Simulation summary

According to HSE06, NiBiTe (Pmn21) (remark: doubtful: it includes the strain energy of another functional's geometry) has a heat of formation of -0.21 eV atom⁻¹.

At the HSE06 level, Sn substituting for Ta (site 2 of 2) in 6R-TaS2 (R3m) (1 in 8) shows a D(E) averaged from about 0.4 eV below to about 0.4 eV above EF of 0.325 states/eV per atom.

At the HSE06 level, beryllium incorporated on the magnesium sublattice (Be_Mg) in chalcopyrite magnesium germanium arsenide (substitution level 1/10) (remark: doubtful: it includes the strain energy of another functional's geometry) shows a substitutional energy of 0.89 eV.

At the r2SCAN level, Ti3SnC (Cmcm) shows a lattice constant a of 3.173 Å, a unit-cell edge length b of 11.41 Å and a unit-cell parameter c of 8.518 Å.

According to r2SCAN, ZrTiCo2Ge2 (Pmn21) has a heat of formation of -0.62 eV atom⁻¹.

At the LDA level, HfCuGe2 (P4/nmm) shows a D(E) averaged from about 0.2 eV below to about 0.2 eV above EF of 0.387 states/eV per atom.

According to r2SCAN, bismuth incorporated on the indium sublattice (Bi_In) in MnCo2InN (P2/m) (substitution level 1/6) (remark: not the ground state) has a lattice constant a of 3.904 Å, a unit-cell edge length b of 3.901 Å, a unit-cell parameter c of 3.926 Å, an average of the 12 shortest interatomic distances from the doping site of 2.812 Å and a change in average atomic volume of 1.386 %.

According to PBEsol, TiTa2WN4(11-20) surface (P3m1) (slab thickness = 4.3 Å) has a D(E) averaged from about 0.2 eV below to about 0.2 eV above EF of 0.841 states/eV per atom.

According to HSE06, Ag2GeTe3(110) surface (Cmc21) (slab thickness = 13.2 Å) has a calculated smallest direct gap of 1.203 eV.

According to r2SCAN+SOC, a neutral Ta vacancy in TaNb2W4Mo (Pmmm) (32-atom cell, from the pure elements) has a defect formation enthalpy ΔHf of 3.84 eV.

At the LDA level, Rh3Pt (P63/mmc) shows a D(E) averaged from about 0.2 eV below to about 0.2 eV above EF of 1.880 states/eV per atom.

At the WC level, Mg2ZnCdS3Se (P4/mmm) shows an atomic volume of 18.5 Å³/atom.

At the BLYP level, ordered Si0.5Sn0.5 (Cm) shows a D(E) averaged from about 0.4 eV below to about 0.4 eV above EF of 0.084 states/eV per atom.

At the r2SCAN level, tellurium incorporated on the iodine sublattice (Te_I) (next to 2 Ca and 1 Sr) in a sheet of Sr2CaI6 (substitution level 1/18) shows an IP of 6.27 eV.

At the HSE06 level, Mg3La3Pd2In (P-62m) shows a calculated band gap of 0.00 eV.

At the r2SCAN+D3(BJ) level, a neutral sulfur vacancy defect (Vac_S) (site 6 of 6) in HfZrPtS6 (P3m1) (36-atom cell, μi = μi(pure element)) shows a defect formation enthalpy ΔHf of 4.13 eV.

At the LDA level, RhCoCuAl3(010) surface (Amm2) (slab thickness = 8.3 Å) (remark: doubtful: it includes the strain energy of another functional's geometry) shows a specific surface energy of 1.94 J/m².

According to mBEEF, SrMgAu5 (I-4m2) (remark: doubtful: it includes the strain energy of another functional's geometry) has a heat of formation of -0.65 eV atom⁻¹.

According to SG4, bismuth incorporated on the silver sublattice (Bi_Ag) in Pd2AgTe4 (Fd-3m) (substitution level 1/8) (remark: doubtful) has a substitutional energy of 0.41 eV.

According to HSE06, a neutral Se vacancy (site 5 of 8) in MgZnSe2 (Cm) (32-atom cell, from the pure elements) (remark: doubtful: it includes the strain energy of another functional's geometry) has a defect formation enthalpy ΔHf of 3.86 eV.

According to PBEsol, AuGaS2(11-20) surface (R-3m) (slab thickness = 7.2 Å) has an electron affinity of 4.29 eV.

At the WC level, rubidium incorporated on the strontium sublattice (Rb_Sr) in SrGe2O5 (C2/c) (substitution level 1/4) shows a net spin magnetisation per cell of 1 Bohr magnetons and a maximum local spin moment of 0.565 Bohr magnetons.

At the HSE06 level, ordered Ba0.5Ca0.5(110) surface (P4/nmm) (slab thickness = 9.9 Å) shows a D(E) averaged from about 0.2 eV below to about 0.2 eV above EF of 1.148 states/eV per atom.

According to PBEsol, Au6Ag5Cu (Immm) has a D(E) averaged from about 0.4 eV below to about 0.4 eV above EF of 0.268 states/eV per atom.